crystal & space group & method & remark & result \\
\hline
Sc3Sn & Pm-3m & DFT (r2SCAN) & - & second-order elastic constant C$_{44}$ 41.16 GPa; Poisson's ratio (Hill) 0.309; longitudinal sound velocity v$_{l}$ (polycrystalline) 4.831 km s⁻¹; transverse elastic wave velocity in the polycrystal 2.542 km s⁻¹; Debye temperature Θ$_{D}$ from the average sound velocity 297.6 K \\
rhombohedral Fe3 N2 & #167 & SevenNet-0 (machine-learned potential) & - & second-order elastic constant C$_{44}$ 56.44 GPa; Poisson's ratio (Hill) 0.399; longitudinal sound velocity v$_{l}$ (polycrystalline) 5.546 km s⁻¹; transverse elastic wave velocity in the polycrystal 2.275 km s⁻¹; Debye temperature Θ$_{D}$ from the average sound velocity 371.0 K \\
rhombohedral Al2 Mn1 O6 Sn1 & #146 & DFT (PBEsol) & - & second-order elastic constant C$_{44}$ 86.29 GPa; largest on-site spin moment 4.188 Bohr magnetons; Poisson's ratio (Hill) 0.281; longitudinal sound velocity v$_{l}$ (polycrystalline) 7.685 km s⁻¹; transverse elastic wave velocity in the polycrystal 4.242 km s⁻¹; Debye temperature Θ$_{D}$ from the average sound velocity 654.2 K \\
tetragonal Cd2 Ru1 Zn4 & #139 & MACE-MPA-0 (machine-learned potential) & - & second-order elastic constant C$_{44}$ 56.57 GPa; Poisson's ratio (Hill) 0.286; longitudinal sound velocity v$_{l}$ (polycrystalline) 4.374 km s⁻¹; transverse elastic wave velocity in the polycrystal 2.394 km s⁻¹; Debye temperature Θ$_{D}$ from the average sound velocity 306.1 K \\
trigonal ordered Ba$_{0.5}$Ca$_{0.5}$AgAs & #164 & PET-OMat-S (machine-learned potential) & - & second-order elastic constant C$_{44}$ 25.10 GPa; Poisson's ratio (Hill) 0.264; longitudinal sound velocity v$_{l}$ (polycrystalline) 3.794 km s⁻¹; transverse elastic wave velocity in the polycrystal 2.149 km s⁻¹; Debye temperature Θ$_{D}$ from the average sound velocity 241.8 K \\
trigonal Hf1 S4 Se6 Sn4 & #156 & PET-OMat-S+D3(BJ) (machine-learned potential) & - & second-order elastic constant C$_{44}$ 8.76 GPa; Poisson's ratio (Hill) 0.254 \\
tetragonal Ga1 Nb1 Rh6 & #123 & PET-OMat-S (machine-learned potential) & - & second-order elastic constant C$_{44}$ 146.3 GPa; Poisson's ratio (Hill) 0.308; longitudinal sound velocity v$_{l}$ (polycrystalline) 5.645 km s⁻¹; transverse elastic wave velocity in the polycrystal 2.975 km s⁻¹; Debye temperature Θ$_{D}$ from the average sound velocity 406.0 K \\
rhombohedral As6 Ga7 N1 & #160 & PET-OMat-S (machine-learned potential) & - & second-order elastic constant C$_{44}$ 31.47 GPa; Poisson's ratio (Hill) 0.299; empirically predicted hardness H$_{V}$ 4.378 GPa; longitudinal sound velocity v$_{l}$ (polycrystalline) 4.447 km s⁻¹; transverse elastic wave velocity in the polycrystal 2.381 km s⁻¹; Debye temperature Θ$_{D}$ from the average sound velocity 282.2 K \\
NpPt2Ge2 & I4/mmm & MACE-MPA-0 (machine-learned potential) & not the ground state & second-order elastic constant C$_{44}$ 38.89 GPa; Poisson's ratio (Hill) 0.401; longitudinal sound velocity v$_{l}$ (polycrystalline) 3.333 km s⁻¹; transverse elastic wave velocity in the polycrystal 1.358 km s⁻¹; Debye temperature Θ$_{D}$ from the average sound velocity 172.8 K \\
SrAl2 & P6/mmm & PET-OMAD-S (machine-learned potential) & doubtful: it relaxed to a cell whose proportions differ from the given one's by over 8% & second-order elastic constant C$_{44}$ 30.87 GPa; Poisson's ratio (Hill) 0.203; longitudinal sound velocity v$_{l}$ (polycrystalline) 4.712 km s⁻¹; transverse elastic wave velocity in the polycrystal 2.877 km s⁻¹; Debye temperature Θ$_{D}$ from the average sound velocity 317.1 K \\
cubic Cd1 Pd2 Sc1 & #225 & DFT (PBEsol) & - & second-order elastic constant C$_{44}$ 63.82 GPa; Poisson's ratio (Hill) 0.426 \\
tetragonal Al4 Co1 Cu3 & #123 & MACE-MPA-0 (machine-learned potential) & - & second-order elastic constant C$_{44}$ 76.47 GPa; Poisson's ratio (Hill) 0.349; longitudinal sound velocity v$_{l}$ (polycrystalline) 5.801 km s⁻¹; transverse elastic wave velocity in the polycrystal 2.797 km s⁻¹; Debye temperature Θ$_{D}$ from the average sound velocity 401.3 K \\
tetragonal Bi1 Nb1 Sc1 & #139 & PET-OMAD-S (machine-learned potential) & - & second-order elastic constant C$_{44}$ 36.60 GPa; Poisson's ratio (Hill) 0.308; longitudinal sound velocity v$_{l}$ (polycrystalline) 4.107 km s⁻¹; transverse elastic wave velocity in the polycrystal 2.163 km s⁻¹; Debye temperature Θ$_{D}$ from the average sound velocity 258.5 K \\
trigonal ordered Cd$_{0.5}$Zn$_{0.5}$Se$_{0.25}$Te$_{0.75}$ & #156 & MACE-MPA-0 (machine-learned potential) & - & second-order elastic constant C$_{44}$ 12.93 GPa; Poisson's ratio (Hill) 0.331; longitudinal sound velocity v$_{l}$ (polycrystalline) 3.365 km s⁻¹; transverse elastic wave velocity in the polycrystal 1.692 km s⁻¹; Debye temperature Θ$_{D}$ from the average sound velocity 178.6 K \\
tetragonal Ba1 Pb2 Zn1 & #139 & MACE-MPA-0 (machine-learned potential) & - & second-order elastic constant C$_{44}$ 14.63 GPa; Poisson's ratio (Hill) 0.313; longitudinal sound velocity v$_{l}$ (polycrystalline) 2.332 km s⁻¹; transverse elastic wave velocity in the polycrystal 1.217 km s⁻¹; Debye temperature Θ$_{D}$ from the average sound velocity 128.8 K \\
rhombohedral Al2 Fe3 Ge1 & #166 & PET-OMat-S (machine-learned potential) & not the ground state & second-order elastic constant C$_{44}$ 57.65 GPa; Poisson's ratio (Hill) 0.276; longitudinal sound velocity v$_{l}$ (polycrystalline) 6.051 km s⁻¹; transverse elastic wave velocity in the polycrystal 3.367 km s⁻¹; Debye temperature Θ$_{D}$ from the average sound velocity 473.6 K \\
GdTlS2 & R-3m & DFT (r2SCAN) & - & second-order elastic constant C$_{44}$ 26.85 GPa; largest on-site spin moment 6.766 Bohr magnetons; Poisson's ratio (Hill) 0.258; longitudinal sound velocity v$_{l}$ (polycrystalline) 3.571 km s⁻¹; transverse elastic wave velocity in the polycrystal 2.038 km s⁻¹; Debye temperature Θ$_{D}$ from the average sound velocity 225.5 K \\
tetragonal As1 Ba1 Mn2 P1 & #107 & MACE-MPA-0 (machine-learned potential) & - & second-order elastic constant C$_{44}$ 51.84 GPa; Poisson's ratio (Hill) 0.261; longitudinal sound velocity v$_{l}$ (polycrystalline) 4.837 km s⁻¹; transverse elastic wave velocity in the polycrystal 2.752 km s⁻¹; Debye temperature Θ$_{D}$ from the average sound velocity 338.5 K \\
rhombohedral bismuth nickelate (BiNiO$_{3}$) & #161 & PET-OMAD-S (machine-learned potential) & - & second-order elastic constant C$_{44}$ 51.13 GPa; Poisson's ratio (Hill) 0.343; longitudinal sound velocity v$_{l}$ (polycrystalline) 4.676 km s⁻¹; transverse elastic wave velocity in the polycrystal 2.285 km s⁻¹; Debye temperature Θ$_{D}$ from the average sound velocity 342.4 K \\
hexagonal Co3 Fe1 Sc2 & #194 & DFT (r2SCAN) & doubtful & second-order elastic constant C$_{44}$ 36.02 GPa; Poisson's ratio (Hill) 0.377; longitudinal sound velocity v$_{l}$ (polycrystalline) 5.381 km s⁻¹; transverse elastic wave velocity in the polycrystal 2.388 km s⁻¹; Debye temperature Θ$_{D}$ from the average sound velocity 332.7 K \\
hexagonal As1 Sn2 Ta6 & #189 & PET-MAD-S 1.6 (machine-learned potential) & - & second-order elastic constant C$_{44}$ 77.80 GPa; Poisson's ratio (Hill) 0.324; longitudinal sound velocity v$_{l}$ (polycrystalline) 4.155 km s⁻¹; transverse elastic wave velocity in the polycrystal 2.120 km s⁻¹; Debye temperature Θ$_{D}$ from the average sound velocity 268.1 K \\
tetragonal Fe1 Mn2 Ni2 Pt1 & #99 & MACE-MPA-0 (machine-learned potential) & - & second-order elastic constant C$_{44}$ 114.2 GPa; Poisson's ratio (Hill) 0.335; longitudinal sound velocity v$_{l}$ (polycrystalline) 4.834 km s⁻¹; transverse elastic wave velocity in the polycrystal 2.407 km s⁻¹; Debye temperature Θ$_{D}$ from the average sound velocity 341.3 K \\
Hf4MoN4 & I4/m & PET-MAD-S 1.6 (machine-learned potential) & - & second-order elastic constant C$_{44}$ 120.4 GPa; Poisson's ratio (Hill) 0.282; longitudinal sound velocity v$_{l}$ (polycrystalline) 5.499 km s⁻¹; transverse elastic wave velocity in the polycrystal 3.029 km s⁻¹; Debye temperature Θ$_{D}$ from the average sound velocity 434.6 K \\
tetragonal Pd2 Pt1 W1 & #139 & MACE-MPA-0 (machine-learned potential) & - & second-order elastic constant C$_{44}$ 143.1 GPa; Poisson's ratio (Hill) 0.319; longitudinal sound velocity v$_{l}$ (polycrystalline) 4.883 km s⁻¹; transverse elastic wave velocity in the polycrystal 2.517 km s⁻¹; Debye temperature Θ$_{D}$ from the average sound velocity 337.9 K \\
tetragonal As1 Cs1 Na2 O4 & #121 & MACE-MPA-0+D3(BJ) (machine-learned potential) & - & second-order elastic constant C$_{44}$ 20.77 GPa; Poisson's ratio (Hill) 0.292; longitudinal sound velocity v$_{l}$ (polycrystalline) 4.381 km s⁻¹; transverse elastic wave velocity in the polycrystal 2.375 km s⁻¹; Debye temperature Θ$_{D}$ from the average sound velocity 307.4 K \\
hexagonal Pt3 Ta4 & #191 & EAM (force field) & - & second-order elastic constant C$_{44}$ 33.61 GPa; Poisson's ratio (Hill) 0.377; longitudinal sound velocity v$_{l}$ (polycrystalline) 3.730 km s⁻¹; transverse elastic wave velocity in the polycrystal 1.656 km s⁻¹; Debye temperature Θ$_{D}$ from the average sound velocity 214.7 K \\
tetragonal Ag1 Tl5 & #140 & PET-OMat-S (machine-learned potential) & - & second-order elastic constant C$_{44}$ 4.05 GPa; Poisson's ratio (Hill) 0.433; longitudinal sound velocity v$_{l}$ (polycrystalline) 1.709 km s⁻¹; transverse elastic wave velocity in the polycrystal 0.588 km s⁻¹; Debye temperature Θ$_{D}$ from the average sound velocity 63.88 K \\
rhombohedral Ba1 Br1 Pb1 & #166 & vdW-DF3-opt1 & - & second-order elastic constant C$_{44}$ 20.27 GPa; Poisson's ratio (Hill) 0.325 \\
cubic Mo1 Ni7 & #225 & DFT (PBEsol) & - & second-order elastic constant C$_{44}$ 140.2 GPa; Poisson's ratio (Hill) 0.317; longitudinal sound velocity v$_{l}$ (polycrystalline) 6.225 km s⁻¹; transverse elastic wave velocity in the polycrystal 3.224 km s⁻¹; Debye temperature Θ$_{D}$ from the average sound velocity 483.7 K \\
tetragonal zirconium oxysulfide & #129 & PET-OMat-S (machine-learned potential) & - & second-order elastic constant C$_{44}$ 82.21 GPa; Poisson's ratio (Hill) 0.288; longitudinal sound velocity v$_{l}$ (polycrystalline) 6.957 km s⁻¹; transverse elastic wave velocity in the polycrystal 3.794 km s⁻¹; Debye temperature Θ$_{D}$ from the average sound velocity 523.4 K \\
tetragonal Au1 Cu1 Pd6 & #123 & DFT (PBEsol) & - & second-order elastic constant C$_{44}$ 84.53 GPa; Poisson's ratio (Hill) 0.365; longitudinal sound velocity v$_{l}$ (polycrystalline) 4.616 km s⁻¹; transverse elastic wave velocity in the polycrystal 2.131 km s⁻¹; Debye temperature Θ$_{D}$ from the average sound velocity 293.3 K \\
tetragonal As4 Ir3 La2 Mn1 & #115 & SevenNet-0 (machine-learned potential) & - & second-order elastic constant C$_{44}$ 15.24 GPa; Poisson's ratio (Hill) 0.424; longitudinal sound velocity v$_{l}$ (polycrystalline) 3.507 km s⁻¹; transverse elastic wave velocity in the polycrystal 1.274 km s⁻¹; Debye temperature Θ$_{D}$ from the average sound velocity 160.9 K \\